* ZrCoSi (100) surface [P4/nmm], 16.7 Å film: r2SCAN+rVV10 WF 4.0 eV
* La2Au2Ga [P4/mbm], (100) surface, 11.8 Å film: r2SCAN+SOC WF 3.0 eV
* Sc2NiIn2Sn4 (110) surface [Cmmm], 12.4 Å film: r2SCAN+rVV10 WF 4.2 eV
* Hf2TiNbN4 (100) surface [I-4m2], 11.0 Å film: HSE06 hybrid DFT WF 2.4 eV
* ZrNb2N [P4/nmm], (101) surface, 9.4 Å film: r2SCAN+SOC WF 3.8 eV
* MoFe2Al [Fm-3m], (110) surface, 10.2 Å film: DFT-LDA (remark: not the ground state; doubtful) WF 5.0 eV
* W4Mo2C3 (010) surface [Cm], 18.0 Å film: r2SCAN+rVV10 WF 4.6 eV
* vanadium tetraphosphide (VP4), (001) film, about 8 Å thick, with Sb for the outermost P: DFT-LDA WF 4.9 eV
* Ga2Al3O8 (100) surface [C2/m], 9.0 Å film: DFT (PBEsol) WF 7.0 eV
* Nb6Mo5Mn (001) surface [Immm], 13.4 Å film: DFT (PBEsol) WF 4.6 eV
* CaAu2In [P63/mmc], (10-10) surface, 12.2 Å film: optB88-vdW WF 3.8 eV
* Ti2VGe2 (101) surface [P4/mbm], 6.2 Å film: r2SCAN meta-GGA WF 4.0 eV
* Au2Ag7Ga2 (110) surface [C2/m], 13.9 Å film: r2SCAN meta-GGA WF 4.3 eV
* Sc2NO (001) surface [C2/c], 4.4 Å film: HSE06 hybrid DFT WF 2.3 eV
* TiCo6Sn6 [P6/mmm], (10-11) surface, 12.0 Å film: BEEF-vdW (remark: doubtful) WF 4.7 eV
* NiAu2In [I4/mmm], (100) surface, 8.1 Å film: r2SCAN meta-GGA WF 4.7 eV
* discandium carbide (Sc2C) [P-3m1], (10-10) surface plane, 5.7 Å film: HSE06 hybrid DFT WF 2.7 eV
* Nb5In2 (100) surface [C2/m], 9.9 Å film: HSE06 hybrid DFT WF 3.7 eV
* Co3Si [I4/mmm], (100) surface, 3.5 Å film: HSE06 hybrid DFT WF 4.1 eV
* LaPtPdAl2 [P4/nmm], (100) surface, 4.4 Å film: r2SCAN+SOC WF 2.9 eV
* Fe2Co2Ni (100) surface [I4mm], 7.4 Å film: vdW-DF-cx WF 4.1 eV
* Ti5Ge (100) surface [Cmmm], 3.9 Å film: r2SCAN+SOC WF 3.7 eV
* Y3AsS2 (100) surface [Immm], 3.9 Å film: HSEsol WF 2.7 eV
* CoNiSi2 (010) surface [Pmc2_1], 11.5 Å film: DFT (PBEsol) WF 4.2 eV
* Ti4FeNi, (110) film, about 8 Å thick, with Cr for the outermost Fe: r2SCAN meta-GGA WF 4.4 eV
* Pd4AuIn (100) surface [C2/m], 16.8 Å film: MGGAC WF 4.5 eV
* MgHf2In3 [Cmmm], (100) surface, 8.3 Å film: HSE06 hybrid DFT WF 4.1 eV
* Pd2Au8Ag [C2/m], (110) surface, 7.8 Å film: rev-vdW-DF2 WF 5.3 eV
* SrMgAg2Ga2, (10-10) film, about 12 Å thick, with Hg for the outermost Ag: PBEsol+D3(BJ) WF 4.2 eV
* CoZnSn (010) surface [Ama2], 8.1 Å film: DFT (PBEsol) WF 4.5 eV
* IrPTe [P21/c], (001) surface, 9.1 Å film: optPBE-vdW WF 4.9 eV
* Mg4Pt2PdAu (10-10) surface [R-3m], 5.2 Å film: r2SCAN+SOC WF 4.0 eV